| formula | symmetry | system | method | result |
|---|---|---|---|---|
| TaNbW2S8 | P-6m2 | Sb substituting for S (site 2 of 4), 1 in 24 | r2SCAN meta-GGA | average DOS within approximately ±0.4 eV of the Fermi level 0.493 states/eV per atom |
| Mo2S7TeTi2 | P3m1 | neutral sulfur-site vacancy (site 4 of 7), supercell of 36 atoms | r2SCAN+D3(BJ) | average DOS within approximately ±0.4 eV of the Fermi level 0.376 states/eV per atom; electron spin polarization in an energy window around EF 20.69 %; maximum site-projected spin moment 0.521 Bohr magnetons |